chalcopyrite BeSnAs2 [I-42d, tetragonal] (temperature: 600, bands: hse06, carriers: electrons, doping: 19) was studied in AMSET without the carriers' screening of phonons (r2SCAN's bands fitted to HSE06's, with spin-orbit coupling), where its peak n-type thermoelectric power factor S²σ at 600 K from AMSET equals 38.3 μW/(cm K²), its AMSET power factor at 600 K and optimal electron doping along the most favourable axis equals 54.1 μW/(cm K²), its AMSET n-type PF_best/PF_worst at 600 K and the optimal doping for the best axis equals 1.0 and its maximum n-type thermoelectric figure of merit at 600 K for an assumed κ_L equals 1.06.